crystal & case & theory & remark & E$_{diss}$ at 0 K [eV] \\
\hline
gas-phase dissociation Fe(CO)3(OH2)⁻ (in loosely held pieces) → Fe(CO)2(OH2)⁻ (as loosely held pieces) + CO & - & ωB97M-V//ωB97X-D3(BJ) & not checked against measurements; the double hybrid and the other functionals disagree; a ground state's spin is unsure; spin-contaminated & 1.56 \\
the gas-phase dissociation ZnEtF⁺ → ZnEt⁺ + F & - & ωB97M-V//ωB97X-D3(BJ) & not checked against measurements & 2.66 \\
gas-phase dissociation SnCl4(OMe2)⁺ (in loosely held pieces) → SnCl4 + Me2O⁺ & - & ωB97M-V//ωB97X-D3(BJ) & not checked against measurements & 0.33 \\
gas-phase dissociation WCp2H⁺ → WCpH + Cp⁺ & - & ωB97M-V//ωB97X-D3(BJ) & not checked against measurements & 7.87 \\
MoOF$_{2}$⁻ formation by gas-phase elimination of atomic F from MoOF$_{3}$⁻ & - & ωB97M-V//ωB97X-D3(BJ) & not checked against measurements & 5.26 \\
gas-phase dissociation SiEtCl3⁻ → SiEtCl2⁻ + Cl & - & ωB97M-V//ωB97X-D3(BJ) & not checked against measurements & 2.83 \\
gas-phase dissociation TaCpCl4⁻ → TaCpCl3 + Cl⁻ & - & ωB97M-V//ωB97X-D3(BJ) & not checked against measurements & 2.12 \\
gas-phase reaction B(GeH$_{3}$)Cl$_{2}$⁻ → B(GeH$_{3}$)Cl + Cl⁻ & - & ωB97M-V//ωB97X-D3(BJ) & not checked against measurements & 2.27 \\
gas-phase release of a singly charged chlorine cation from NClBr⁺ to form NBr & - & ωB97M-V//ωB97X-D3(BJ) & not checked against measurements & 5.28 \\
the gas-phase dissociation S(OH)(OiPr)⁻ (rearranged) → S(OiPr)⁻ + OH & - & ωB97M-V//ωB97X-D3(BJ) & not checked against measurements & 2.64 \\
gas-phase release of a singly charged chlorine cation from MoCl$_{3}$Br⁺ to form MoCl$_{2}$Br & - & ωB97M-V//ωB97X-D3(BJ) & not checked against measurements & 7.43 \\
gas-phase dissociation GaMe(NHtBu)⁺ → GaMe⁺ + NHtBu & - & ωB97M-V//ωB97X-D3(BJ) & not checked against measurements & 3.80 \\
the gas-phase dissociation SiH2(py)⁺ → SiH(py)⁺ + H & py: pyridine & ωB97M-V//ωB97X-D3(BJ) & not checked against measurements & 2.41 \\
gas-phase dissociation AlMe2(OH)⁺ → AlMe2⁺ + OH & - & ωB97M-V//ωB97X-D3(BJ) & not checked against measurements & 2.49 \\
gas-phase dissociation Mo(CO)5(PMe3)⁺ → Mo(CO)5 + PMe3⁺ & - & ωB97M-V//ωB97X-D3(BJ) & not checked against measurements; far from the other functionals & 2.60 \\
SnH⁻ formation by gas-phase elimination of atomic F from SnHF⁻ & - & ωB97M-V//ωB97X-D3(BJ) & not checked against measurements & 4.96 \\
MgF⁺ + NH$_{2}$ dissociation channel of isolated MgF(NH$_{2}$)⁺ & - & ωB97M-V//ωB97X-D3(BJ) & not checked against measurements & 2.36 \\
the gas-phase dissociation IrF2(OH)⁺ → IrF2⁺ + OH & - & ωB97M-V//ωB97X-D3(BJ) & not checked against measurements & 3.25 \\
gas-phase dissociation AlMe3(py)⁺ → AlMe3⁺ + pyridine & py: pyridine & ωB97M-V//ωB97X-D3(BJ) & not checked against measurements & 2.41 \\
the gas-phase dissociation AsH(iPr)⁺ (rearranged) → AsH⁺ + iPr & - & ωB97M-V//ωB97X-D3(BJ) & not checked against measurements & 3.99 \\
the gas-phase dissociation PCl2(OSiMe3)⁻ → PCl(OSiMe3) + Cl⁻ & - & ωB97M-V//ωB97X-D3(BJ) & not checked against measurements & 0.88 \\
the gas-phase dissociation CoCp(CO)(PH3)⁻ → CoCp(PH3)⁻ + CO & - & ωB97M-V//ωB97X-D3(BJ) & not checked against measurements; the double hybrid and the other functionals disagree; spin-contaminated & 1.35 \\
gas-phase dissociation AlCl(OEt)⁺ → AlCl + OEt⁺ (rearranged) & - & ωB97M-V//ωB97X-D3(BJ) & not checked against measurements & 1.78 \\
the gas-phase dissociation BH(NEtMe)⁺ → BH + NEtMe⁺ (rearranged) & - & ωB97M-V//ωB97X-D3(BJ) & not checked against measurements & 3.65 \\